DFT results

TASK run on N vacancy with added OH near the interface of Si3N4 on the polar faces of GaN, 1.4 Å into the GaN from its (0001) gallium-face interface with Si3N4 (interface 1) (remark: one site in one model; shallow levels aren't counted; the passivant doesn't stay bonded at the defect; includes a wider rearrangement of the stack) finished: q(E_F = E_VBM), GaN = 2 e, favored charge state under n-type-limit conditions, E_F = E_C of GaN = 0.00 e